Calculated properties

At the WC level, tetragonal Zn$_2$GeTe$_4$ [I$\bar{4}$2m, no. 121] shows an energy of formation of -0.21 eV per atom.